First-principles data

Crystal; Space group; Case; Method; Remark; Result
monoclinic ordered In0.5Ga0.5BAs2; #8; -; hybrid DFT (HSE06); -; calculated electronic band gap 0.89 eV
rhombohedral Ni2Fe2Mn3; #160; -; MEAM (force field); -; "polycrystalline shear modulus in the Voigt-Reuss-Hill approximation 52.93 GPa; modulus of elasticity (Hill average) 143.0 GPa; single-crystal elastic constant C11 252.1 GPa; single-crystal elastic constant C12 124.1 GPa; single-crystal elastic constant C13 107.7 GPa; single-crystal elastic constant C33 256.0 GPa"
monoclinic Pd2Rh7Ni; #5; -; hybrid DFT (HSE06); -; "average DOS within approximately ±0.2 eV of the Fermi level 0.571 states/eV per atom; spin polarization near the Fermi level -51.02 %; highest spin magnetic moment among all atomic sites 1.443 μ_B"
monoclinic AlRbP; #12; lattice parameters set to RbInP values; DFT (r2SCAN); -; "mean NN distance 2.754 Å; average nearest-neighbor distance at the 4-coordinate Al site 2.672 Å"
Si3Ge5; R3m; +3% biaxial strain in the (0001) plane; Tersoff (force field); -; "strain-induced change in total energy 22.52 meV/atom; mean in-plane stress σ_∥ (positive = tensile) 5.309 GPa"
monoclinic Rh6Ru2Cr; #12; (001) in-plane biaxial strain of +2.4%; DFT (r2SCAN); doubtful; strain-induced change in total energy 25.89 meV/atom
monoclinic Ni2CuPtFe; #8; R3m ordering, 20% unlike pairs; PBEsol+DMFT; -; "largest screened d-shell local moment in the paramagnetic phase 2.371 μ_B; largest instantaneous d-shell magnetic moment 2.661 μ_B"
trigonal MgCa2O3; #164; -; DFT (r2SCAN); -; ΔE_f -3.09 eV atom⁻¹
tetragonal RhNiHf2; #123; -; DFT (PBEsol); -; bulk elastic modulus 179 GPa
rhombohedral Al4C3; R-3m; +1.12% shear strain between [0001] and [11-20]; SOGGA; doubtful; conduction-band effective mass 0.34 m0
tetragonal WZr8; #139; (001) in-plane biaxial strain of +0.5%; PET-MAD-S 1.6 (machine-learned potential); -; cell volume per atom 22.4 Å³ per atom
InB3N4; Imm2; on the lattice of GaB3N4; r2SCAN+D3(BJ); doubtful: the gap is so narrow that the bands may be crossed or inverted; calculated min. direct gap 0.701 eV